Pca2_1 HfO2 (011) slab in vacuum (8 cation layers), polar axis ∥ c, adsorbate-free, P+ and P− faces refer to the as-cut slab; one-shot HSE06 on r²SCAN+rVV10 orbitals and geometries (remark: not checked against measurements; the film left that phase as it relaxed, and what it became depends on the search; the k-mesh can miss a band edge); ionisation energy (polarization's positive face): 6.91 eV; ionisation energy (polarization's negative face): 6.91 eV; electron affinity (polarization's positive face): 1.32 eV; electron affinity (polarization's negative face): 1.32 eV; computed band gap (counting any surface states): 5.59 eV
Pca2_1 ZrO2 (100) slab in vacuum (6 cation layers), polar axis ∥ c, double-sided NH3 adsorption at 1 per 26 Å² per face; one-shot HSE06 on r²SCAN+rVV10 orbitals and geometries (remark: not checked against measurements; sensitive to the arrangement of H; the k-mesh can miss a band edge); ionisation energy (mean of both faces): 6.69 eV; electron affinity (mean of both faces): 1.74 eV; computed band gap (counting any surface states): 4.94 eV
Pca2_1 Hf0.5Zr0.5O2 (001) slab in vacuum (6 cation layers), polar axis c, Hf and Zr in alternate planes, at -1.5% biaxial strain, with 1 × (OH⁻ added on the positive face and H⁺ added on the negative face) per 26 Å² cell; one-shot HSE06 on r²SCAN+rVV10 orbitals and geometries (remark: this method missed its lab check; sensitive to the arrangement of H; the k-mesh can miss a band edge); ionisation energy (from the bulk band edge, polarization's positive face): 7.54 eV; ionisation energy (from the bulk band edge, polarization's negative face): 7.98 eV